AlInScN3 (space group P3m1) (biaxially strained by +1% in the (0001) plane) was studied in PET-OMAD-S (machine-learned potential), where its energy relative to the unstrained cell equals 3.068 meV/atom and its mean in-plane stress, positive in tension equals 4.524 GPa.
Al3Ga3As5Sb (space group P3m1) (under biaxial strain of +2% in the (0001) plane, other dimensions fixed) was studied in GFN1-xTB (tight binding), where its energy relative to the unstrained cell equals 7.996 meV/atom and its mean in-plane stress, positive in tension equals 2.585 GPa.
SnPbSr6O2 (space group P4/mmm) (uniaxial strain ε = -2% along [100]) was studied in DFT (LDA), where its energy relative to the unstrained cell equals 3.401 meV/atom and its uniaxial stress, positive in tension equals -2.101 GPa.
Within PET-MAD-S 1.6 (machine-learned potential), VNbTi2Si8 (space group C222) (under +6.75% shear between [010] and [100]) is found to have an energy relative to the unstrained cell of 21.46 meV/atom and a shear stress of 7.580 GPa.
ZrW2MoN4 (space group P3m1) (+3% uniaxial strain along [11-20], other dimensions held) was studied in PET-OMAD-S (machine-learned potential), where its energy relative to the unstrained cell equals 14.12 meV/atom and its uniaxial stress, positive in tension equals 13.92 GPa.
B2NAs (space group P-4m2) (biaxially strained by +1% in the (110) plane) was studied in MACE-MPA-0+D3(BJ) (machine-learned potential) (remark: doubtful: it relaxed to a cell whose proportions differ from the given one's by over 8%), where its energy relative to the unstrained cell equals 2.335 meV/atom and its mean in-plane stress, positive in tension equals 3.944 GPa.
Mn3Ge (space group Pm-3n) (-2% uniaxial strain along [001]) was studied in SevenNet-l3i5 (machine-learned potential), where its energy relative to the unstrained cell equals 2.479 meV/atom and its uniaxial stress, positive in tension equals -3.731 GPa.
Within MACE-MPA-0 (machine-learned potential), Al4P3As (space group I-42m) (+1% biaxial strain in the (001) plane) is found to have an energy relative to the unstrained cell of 1.507 meV/atom and a mean in-plane stress, positive in tension of 1.125 GPa.